Computed values

N2H4* → NH2NH* + H* on EtCp-precovered Ru(0001) (1.9 EtCp/nm²), lateral cell area: 1.59 nm²
functional: harmonic transition-state theory on rev-vdW-DF2
remark: this method missed its lab check on clean surfaces' barriers
log10 of the forward rate constant in s⁻¹ (200 °C): 7.1
log10 of the forward rate constant in s⁻¹ (300 °C): 8.2
log10 of the forward rate constant in s⁻¹ (400 °C): 9.0
log10 of the backward rate constant in s⁻¹ (300 °C, per site at unit coverages): -0.8

*MoHO2Br + *H → *MoO2Br + *H2 on Mo(110)
functional: harmonic transition-state theory on optB88-vdW//rev-vdW-DF2
remark: the same calculation in rev-vdW-DF2 missed its lab check on barriers
log10 of the forward rate constant in s⁻¹ (200 °C, per site at unit coverages): 1.4
log10 of the forward rate constant in s⁻¹ (300 °C, per site at unit coverages): 3.6
log10 of the forward rate constant in s⁻¹ (400 °C, per site at unit coverages): 5.2
log10 of the backward rate constant in s⁻¹ (300 °C, per site at unit coverages): 9.7